Computed values

Calculations on an isolated slab with 8 metal-atom layers built from bulk ferroelectric Pca21 ZrO2 in the (101) orientation (polar axis along c, 1 × (O → 2 Cl) per face per 37 Å² cell, face polarity as cut) with r2SCAN+rVV10 (remark: not checked against measurements; the film left that phase as it relaxed, and what it became depends on the search) yield a spacing between cation layers 1 and 2 (counted from the polarization's positive face) of 1.538 Å, a spacing between cation layers 2 and 3 (counted from the polarization's positive face) of 2.081 Å, a spacing between cation layers 3 and 4 (counted from the polarization's positive face) of 1.604 Å, a spacing between cation layers 4 and 5 (counted from the polarization's positive face) of 2.053 Å, a spacing between cation layers 5 and 6 (counted from the polarization's positive face) of 1.604 Å and a spacing between cation layers 6 and 7 (counted from the polarization's positive face) of 2.081 Å.

Calculations on the reaction C2H5O* + H2 → EtOH + H* at a full inhibitor layer of ethanol (bound by EtOH → C2H5O* + ½ H2; 5.7 per nm²) on clean Ru(0001) surface (surface cell area 1.57 nm², p = 10 Pa) with transition-state theory on r2SCAN+rVV10 (remark: this method missed its lab check on layers' densities and losses; a barrierless path may exist; a higher saddle may lie on the way; includes a rearrangement of the surface; the adsorbed molecule has a nearly broken bond) yield a Arrhenius activation energy of the reaction from the adsorbed state (250 °C) of 0.16 eV, a log10 of the prefactor of the reaction from the adsorbed state in s⁻¹ (250 °C) of 12.5 and a log10 of the rate constant of the reaction from the adsorbed state in s⁻¹ (250 °C) of 10.9.

With r2SCAN+rVV10, we obtain for m-HfO2 (space group P21/c) with substitutional V at 12.5% of cation sites and N at 6.25% of anion sites (unstressed, disorder represented by a single Hf28V4O60N4 quasirandom cell) an effective coordination number of V of 3.5, a mean bond length of V of 1.800 Å, an effective coordination number of Hf of 6.6, a mean bond length of Hf of 2.121 Å, an effective coordination number of O of 3.3 and a mean bond length of O of 2.103 Å.

Calculations on AuTe2I (Pmma) (r2SCAN structure, axes b < c < a) with LAK + Boltzmann transport with a constant mean free path (remark: not checked against measurements; without dispersion, so weakly bound layers or chains may lie too far apart; its Fermi surface is small, so slight doping could change this greatly) yield a transverse orbital magnetoresistance Δρ/ρ (averaged over three axes, with field times mean free path at 100 T nm) of 3.9 %, a transverse orbital magnetoresistance Δρ/ρ (averaged over three axes, with field times mean free path at 1000 T nm) of 210 %, a longitudinal orbital magnetoresistance Δρ/ρ (averaged over three axes, with field times mean free path at 100 T nm) of 0.26 % and a longitudinal orbital magnetoresistance Δρ/ρ (averaged over three axes, with field times mean free path at 1000 T nm) of 1.9 %.

Calculations on I replacing Te at the coherent twin interface with (111) twin plane in CdTe (F-43m) (twinned by rotation, not reflection, net charge +1) with PBEsol on r2SCAN geometries (remark: not checked against measurements) yield a segregation energy (on the site nearest the fault plane, negative if bound, from the side of the polar fault on which the guest's energy is lower) of -0.007 eV.

With HSE06, we obtain for Hg on Ga's site in InGaZnO4 (P2/m) (Ga and Zn ordered in rows, charge 0, spin 1/2, about Cs symmetry, nucleus: O with 1 Hg at 2.09 Å and 3 In at 2.19 to 2.22 Å, 4.27 Å from the atom with the most spin) a net p spin on the atom (in its PAW sphere) of 0.134 electrons.

Calculations on clean C54-TiSi2(001) with adsorbed C2H6 (undissociated, 0.64 molecules/nm²) with r2SCAN+rVV10 (remark: not checked against measurements; the thin slab distorts; the surface is metastable, as it has a lower form) yield an adsorption energy (negative if bound) of -0.43 eV.

With rev-vdW-DF2, we obtain for an adlayer of CH3CH(CH3)O on Al-terminated Al3Ti(110) (1.4 nm² cell) (remark: not checked against measurements) a mean formation energy per adsorbate (0.7 per nm², against CH4(g), H2O(g) and H2(g)) of 0.58 eV, a mean formation energy per adsorbate (1.4 per nm², against CH4(g), H2O(g) and H2(g)) of 0.58 eV, a mean formation energy per adsorbate (2.9 per nm², against CH4(g), H2O(g) and H2(g)) of 0.59 eV, a mean formation energy per adsorbate (3.6 per nm², against CH4(g), H2O(g) and H2(g)) of 0.57 eV, a mean formation energy per adsorbate (4.3 per nm², against CH4(g), H2O(g) and H2(g)) of 0.65 eV and a mean formation energy per adsorbate (5.0 per nm², against CH4(g), H2O(g) and H2(g)) of 0.86 eV.